DFT results

transition-state theory on HSE06-D3(BJ)//r²SCAN+rVV10 with a ωB97M-V cluster correction run on α-cristobalite SiO2(101) surface with 4.9 single silanol groups/nm², reaction O-H* + Si(OMe)4 → O-Si(OMe)3* + MeOH (first ligand exchange), periodic cell with a 1.63 nm² cross section (remark: r2SCAN+rVV10 missed its lab check on barriers; a higher saddle may lie on the way) finished: base-10 logarithm of the forward reaction rate constant (s⁻¹) from the adsorbed complex at 100 °C = -3.4, base-10 logarithm of the forward reaction rate constant (s⁻¹) from the adsorbed complex at 200 °C = -0.2, base-10 logarithm of the forward reaction rate constant (s⁻¹) from the adsorbed complex at 300 °C = 1.8, base-10 logarithm of the forward reaction rate constant (s⁻¹) from the adsorbed complex at 400 °C = 3.3